Calculated properties

Ba2MgN2 in I4/mmm by the study of doping limits (r²SCAN, against HSE06's band edges) -> p-type doping limit above the valence-band top 1.19 eV, n-type doping limit below the conduction-band bottom -0.93 eV, higher doping limit 1.19 eV